When the complex formed by Zr substituting for Al and Y substituting for Al in wurtzite AlN (charge -1, spin 1, about Cs symmetry, nucleus: Al with 4 N at 1.86 to 1.94 Å, 3.31 Å from the atom with the most spin) is calculated with hybrid DFT (HSE06) (remark: sensitive to the k-mesh), the quadrupole coupling eQVzz/h of ²⁷Al is 5.79 MHz, the field-gradient asymmetry η is 0.59, the net spin on the atom (in its Voronoi cell) is 0.007 electrons, the net s spin on the atom (in its PAW sphere) is 0.001 electrons, the net p spin on the atom (in its PAW sphere) is 0.002 electrons and the net d spin on the atom (in its PAW sphere) is 0.001 electrons.
When Y on Al's site next to Zr on Al's site in alpha-Al2O3 [R-3c] (charge -1, spin 1, about C1 symmetry, nucleus: Al with 6 O at 1.74 to 2.04 Å, 3.31 Å from the atom with the most spin) is calculated with r2SCAN on HSE06 geometries, the quadrupole coupling eQVzz/h of ²⁷Al is -10.5 MHz and the net spin on the atom (in its Voronoi cell) is 0.005 electrons.